DFT results

We ran transition-state theory on r2SCAN+rVV10 on the reaction SnH3* + H* → SnH2* + H2(g) (elimination from an adsorbed fragment; the group's H leaves with the other site's H) at neighbouring atoms of two dimers in one row (Ge-SnH3 and Ge-H) on Si(001)-(2×1):H surface, apart from the reacting sites (2.36 nm² simulation cell) (remark: not checked against measurements; a spin crossing wasn't calculated) and found that its log10 of the rate coefficient for crossing the barrier, in s⁻¹, at 400 °C is 1.0, its log10 of the rate coefficient for crossing the barrier, in s⁻¹, at 600 °C is 4.0, its log10 of the rate coefficient for crossing the barrier, in s⁻¹, at 800 °C is 5.9 and its log10 of the rate coefficient for crossing the barrier, in s⁻¹, at 1000 °C is 7.2. We ran hybrid DFT (HSE06) on wurtzite Zn₀.₆₇Mg₀.₃₃O doped with Al (8.33% of cation sites), charge-compensated by cation vacancies (4.17% of cation sites) (zero pressure, one Zn₂₆Mg₁₆Al₄O₄₈ SQS) (remark: this method missed its lab check) and found that its computed E_gap (counting any defect levels) is 2.79 eV. When the reaction C3H9OSi* + H2O → C3H10OSi + OH* at a full inhibitor layer of methoxytrimethylsilane (bound by SiMe3(OMe) + H* → SiC3H9* + CH4O; 2.5 per nm²) on non-crystalline HfO₂ with 6.7 surface OH groups per square nanometer (1.19 nm² supercell, gas pressure 10 Pa) is calculated with transition-state theory on HSE06-D3(BJ)//r2SCAN+rVV10 (remark: r2SCAN+rVV10 missed its lab check on layers' densities and losses; one patch of a glass that a learned potential made), the Arrhenius activation energy of the surface reaction starting from the adsorbed state at 250 °C is 0.97 eV, the log k (base 10, k in s⁻¹) for the surface reaction from the adsorbed state at 250 °C is 3.0, the log k_b (base 10, backward reaction, s⁻¹) at 250 °C is 8.8, the Arrhenius-form activation energy for release of the gaseous product from the surface at 250 °C is 0.64 eV, the log10 of the desorption rate constant of the gaseous product in s⁻¹ at 250 °C is 11.0 and the log10 of the reactive sticking probability at 250 °C is -6.1. We ran B2GP-PLYP-D3(BJ)//ωB97X-D3(BJ) on gas-phase TiF₄ fragmenting into TiF₃ and atomic fluorine (remark: not checked against measurements) and found that its 0 K bond dissociation energy is 5.71 eV. We ran DFT (PBEsol) on the Σ3 (22-1)/(001)[1-10] asymmetric tilt grain boundary in CsCl-type RhAl (remark: not checked against measurements) and found that its specific grain boundary energy is 1.232 J m-2. When the aqueous cleavage of the Si-N bond of SiCl(OH)2-NHSiH3 (a cluster model of nitride with leftover Cl) by water (neat H₂O, associative path, 3 added explicit H₂O) is calculated with r2SCAN-D4/SMD//B3LYP-D4 (remark: this method missed its lab check; in ωB97M-V/SMD it lies below a neighboring minimum, so is no barrier from that side), the Gibbs free energy change from the isolated reactants to the second transition state (hydrogen transfer) at 25 °C is 39.7 kJ mol⁻¹ and the Gibbs energy ΔG of transition state 3 (hydrogen transfer step) with respect to infinitely separated reactants at 25 °C is 42.2 kJ mol⁻¹. We ran DFT (r2SCAN) on a Ga atom (bonded to 4 O; 2.43 Å from the defect) at interstitial H (charge -1; as a hydroxyl; nearest metals Zn at 2.3 Å, Ga at 2.4 Å, Ga at 2.4 Å, In at 2.8 Å and In at 2.9 Å) in amorphous In-Ga-Zn oxide (In:Ga:Zn = 2:2:1) (remark: such values missed their lab check; a learned potential made the glass; it may ionize in a larger cell; metals trap two of the electrons, and in HSE06 such forms are almost never as stable as charge +1) and found that its ⁷¹Ga C_Q is 16.7 MHz and its asymmetry parameter η of the electric field gradient tensor is 0.23. When the reaction H(g) → H(surface) on initially clean RuAl(110) after adsorption of 16.0 H atoms per nm² (in-plane supercell area: 1.00 nm2) is calculated with r2SCAN+rVV10 (remark: this method missed its lab check; r2SCAN+rVV10's magnetism here may be an artefact), the mean differential reaction energy over the range from zero to this coverage is -2.98 eV. We ran DFT (r2SCAN) on a Ga dangling bond (backed by three As) with Si in place of the Ga near the interface of Al2O3 on In0.5Ga0.5As(110) (0.8 Å into the In0.5Ga0.5As from interface 2, the lower (110) face of In0.5Ga0.5As against Al2O3) (remark: one site in one model; not checked against measurements) and found that its passivation reaction energy (negative if exothermic) exchanging atoms with Si and α-Ga (Fermi level at mid-gap of In0.5Ga0.5As) is 1.22 eV. We ran DFT (r2SCAN) on an O atom (neighbours Ga at 1.85 Å (which has 4 O), In at 2.08 Å (5 O), In at 2.09 Å (5 O)) in low-density amorphous structure of InGaZnO₄ at 5.53 grams per cubic centimetre (non-defective cell, melt-quench realization 3) (remark: not checked against measurements; a learned potential made the glass) and found that its O 1s binding energy shift in the initial-state approximation, relative to the O mean in the pristine film is 0.02 eV. We ran transition-state theory on ωB97M-V//PBE0-D3(BJ) on the gas-phase reaction WF5 + SiH4 → WHF4 + SiH3F (remark: not checked against measurements) and found that its lg(k′/s⁻¹) at 200 °C and 100 Pa coreactant partial pressure, pseudo-first-order is -1.7, its lg(k′/s⁻¹) at 300 °C and 100 Pa coreactant partial pressure, pseudo-first-order is -1.0 and its lg(k′/s⁻¹) at 400 °C and 100 Pa coreactant partial pressure, pseudo-first-order is -0.5. We ran rev-vdW-DF2 on the reaction Ir(MeCp)(cod)* → Ir(cyclo[C(CH2)CHCHCHCH])(cod)* + H* on Ir(111) (cod: 1,5-cyclooctadiene) and found that its r(C···H) of the scissile bond in the transition structure is 1.43 Å, its rigid-slab imaginary frequency at the first-order saddle point, given as a positive number is 791 cm⁻¹, its net Bader charge of the adsorbate at the transition state is 0.33 e and its ZPE correction to the forward barrier is -0.05 eV.